First-principles data

orthorhombic Ba1 Bi1 Cl1 O2(100) (Cmcm, No. 63), film thickness 11.6 Å
functional: HSE06 hybrid DFT
ionization potential: 6.77 eV

CsTlO (P-1)
functional: vdW-DF2
atomic volume: 31.7 Å^3/atom

rhombohedral ordered Mg0.5Hg0.5S(11-20) (R3m, No. 160), film thickness 8.1 Å
functional: DFT-LDA
mean nearest-neighbour distance: 2.404 Å
film thickness t from the outermost nuclear positions: 6.687 Å
shortest interatomic distance d_min: 2.364 Å

CrB-type CaSi(100), film thickness 9.0 Å
functional: DFT-LDA
N(E) within ~0.2 eV of E_F: 0.551 states/eV per atom